chalcopyrite ZnSnP2 in I-42d was studied in AMSET without the carriers' screening of phonons (r2SCAN's bands fitted to HSE06's, with spin-orbit coupling), where its thermoelectric power from AMSET for 10¹⁹ electrons/cm³ at 300 K equals -108 uV/K, its inverse electron lifetime due to polar phonons in the impurity-free crystal at 300 K equals 4.7 per ps, its Fröhlich scattering fraction for electrons in the impurity-free crystal at 300 K equals 93 % and its electrical conductivity σ calculated with AMSET for 10¹⁹ cm⁻³ electron doping at 300 K equals 894 S/cm.

Within AMSET without the carriers' screening of phonons (r2SCAN's bands fitted to HSE06's, without spin-orbit coupling), OsSbTe in P21/c (temperature: 300, bands: hse06, carriers: electrons, doping: 19) is found to have a thermoelectric power from AMSET for 10¹⁹ electrons/cm³ at 300 K of -356 uV/K, a peak n-type thermoelectric power factor S²σ at 300 K from AMSET of 8.4 μW/(cm K²), an n-type PF_max at 300 K (AMSET, best axis) of 13.2 μW/(cm K²), an n-type power factor anisotropy at 300 K (AMSET, best-axis peak over worst-axis value at the same doping) of 3.0 and a maximum n-type thermoelectric figure of merit at 300 K for an assumed κL of 0.19.

Zn2GeS4 in I-4 (temperature: 300, bands: hse06, carriers: electrons, doping: 19) was studied in AMSET without the carriers' screening of phonons (r2SCAN's bands fitted to HSE06's, with spin-orbit coupling), where its thermoelectric power from AMSET for 10¹⁹ electrons/cm³ at 300 K equals -139 uV/K, its peak n-type thermoelectric power factor S²σ at 300 K from AMSET equals 2.5 μW/(cm K²), its n-type PF_max at 300 K (AMSET, best axis) equals 2.7 μW/(cm K²), its n-type power factor anisotropy at 300 K (AMSET, best-axis peak over worst-axis value at the same doping) equals 1.2 and its maximum n-type thermoelectric figure of merit at 300 K for an assumed κL equals 0.07.

Within AMSET without the carriers' screening of phonons (r2SCAN's bands fitted to HSE06's, with spin-orbit coupling), Cd4TeS3 in I-42m (temperature: 300, bands: hse06, carriers: electrons, doping: 19) is found to have a thermoelectric power from AMSET for 10¹⁹ electrons/cm³ at 300 K of -96 uV/K, a peak n-type thermoelectric power factor S²σ at 300 K from AMSET of 2.4 μW/(cm K²), an n-type PF_max at 300 K (AMSET, best axis) of 2.5 μW/(cm K²), an n-type power factor anisotropy at 300 K (AMSET, best-axis peak over worst-axis value at the same doping) of 1.0 and a maximum n-type thermoelectric figure of merit at 300 K for an assumed κL of 0.07.